Formula; Space group; System; Functional; Remark; Result
amorphous InGaZnO_x (In/Ga/Zn molar ratio 1/4/1); -; O atom (neighbours Ga at 1.86 Å (which has 4 O), Ga at 1.88 Å (4 O), Ga at 1.89 Å (5 O)), defect-free, quenched sample 4, 1 eV broadening, energy scale calibrated to ZnO's measured peak; r2SCAN with a full core hole; "not checked against measurements; a learned potential made the glass"; "peak cross-section of the O K-edge absorption (1st of 2 peaks) 1.08 Mb; peak cross-section of the O K-edge absorption (2nd of 2 peaks) 0.98 Mb"
O-covered Ir(111) (0.25 ML, fcc sites, 2×2); -; "C atom (in C3CoNO4; bonded to O and Co, and to Ir of the surface) of reacted Co(CO)3(NO) (split into C2CoNO3 (on Ir) and CO (on Ir and O)), coverage 0.98 per nm²"; RPBE ΔSCF on r2SCAN+rVV10 geometries; "its lab check passed, but had no case like this; other products may be lower"; core-level C 1s binding energy (from the Fermi level, calibrated to one measured line) 285.53 eV
Si3H8* → SiH3SiH2SiH2* + H* on Si-terminated NiSi2(111) with 15.6 Si/nm² preadsorbed; -; 1.15 nm² cell; optB88-vdW//rev-vdW-DF2; the same calculation in rev-vdW-DF2 missed its lab check on clean surfaces' barriers; "activation barrier from the adsorbed reactant 0.82 eV; energy of the transition state relative to the gas-phase reactant 0.28 eV; energy of the transition state less that on the clean surface, both relative to the gas 0.09 eV"
formation of ZrF2(OH)2 and Zr(OH)4 from H2O and Zr(OH)3(OZrF2(OH)) in an aqueous medium; -; undissociated molecules at 1 mol/L in pure water, no explicit solvent; ωB97M-V/C-PCM//B3LYP-D4; checked against only a few measurements; Gibbs energy of reaction at 25 °C -4.8 kJ/mol
amorphous InZnO_x (In/Zn = 1/2); -; Zn atom (bonded to 4 O at 1.94 to 2.05 Å) (the lower in coupling of 2 such), defect-free, quenched sample 5; HSE06 on r2SCAN geometries; "such values missed their lab check; a learned potential made the glass"; quadrupole coupling C_Q of ⁶⁷Zn -21.0 MHz
aqueous-phase reaction in which peroxyacetic acid oxidizes the Si–H bond of the silicon model cluster SiH(SiH3)F–H; -; 3 further explicit waters, etchant at 1 mol/L, multistep oxidation; ωB97M-V/C-PCM//B3LYP-D4; this method missed its lab check; "Gibbs energy barrier at 25 °C (largest rise from the reactants or any minimum reached first) 95.1 kJ/mol; log10 of the Eyring rate per bond in s⁻¹ (25 °C, 1 mol/L of etchant) -3.9"
rearranged bare monoclinic ZrO2(001) after adsorption of 0.9 HF/nm²; -; 1.07 nm² cell; r2SCAN+rVV10; -; "mean Bader charge before the modification (surface Zr bonded to 1 F of the added atoms) 2.62 e; mean Bader charge after the modification (surface Zr bonded to 1 F of the added atoms) 2.69 e; mean length of the intact back bonds to O before the modification (surface Zr bonded to 1 F of the added atoms) 2.099 Å; mean length of the intact back bonds to O after the modification (surface Zr bonded to 1 F of the added atoms) 2.138 Å"
cubic OsAl; Pm-3m, No. 221; isolated [100] wire in vacuum, 0.83 nm in diameter,, 12 atoms per repeat, as Al6Os6, 300 K, current along the wire; r²SCAN; "not checked against measurements; magnetic here, unlike the bulk, perhaps spuriously; functionals differ widely on its moments; its moments gain little, and may vanish with more k-points"; "ballistic conductance 7.96 G₀; ballistic conductance per cross-sectional area 1.14 ×10¹⁵ S/m²; ratio to the bulk's ballistic conductance per area 0.909; ratio to the bulk's conductivity (at the same constant relaxation time) 0.565; share of the ballistic conductance in the majority spin channel 54 %"
iPrOH adsorbed on bare monoclinic HfO2(001); -; coverage 0.95 per nm², reacted: split into C3H7O (on Hf) and H (on O), 1 O-H bond opened; HSE06-D3//r2SCAN+rVV10; "the surface is metastable, as it has a lower form; other products may be lower"; reactive adsorption energy from the gas (negative if exothermic) -3.06 eV
BP (F-43m) with Te on 3.12% of the P sites (1.3×10²¹ cm⁻³); -; periodic array of neutral dopants, at the undoped r2SCAN lattice, no spin-orbit coupling; r²SCAN; not checked against measurements; "Fermi level above the conduction band edge (undoped host with as many electrons in rigid bands) 0.304 eV; density of states at the Fermi level (undoped host with as many electrons in rigid bands) 6.9e+21 per eV per cm³"
Sn substituting for Al at the coincidence interface of Al-terminated θ-CuAl2(001) with two sheets of graphene; -; one solute atom per 1.08 nm², matched at 3:20 surface cells, rotated by 15°, graphene strained by 3.5% and -0.4%; r2SCAN+rVV10; "the same calculation in r2SCAN missed its lab check; an idealized interface, with no sites tried inside the graphene"; "Rice-Wang change in the work of separation per solute atom (negative if embrittling) (solute on the CuAl2 fracture surface) -0.06 eV; change in the work of separation per area (solute on the CuAl2 fracture surface) -0.01 J/m²"
amorphous SiO2 with 2.1 OSiMe3 and 2.1 OH groups per nm²; -; one impact of a neutral 25 eV Ar atom, incident along the normal, on a line that passes 1.65 Å from H 1.5 Å above the top and 0.92 Å from O 1.2 Å below the top, slab at 0 K; PBEsol on r2SCAN geometries; "not checked against measurements; one trajectory, not a mean; a learned potential made the glass"; lasting energy change (of the relaxed slab holding the Ar and whatever left it, at rest, over the untouched slab and the free projectile) 2.91 eV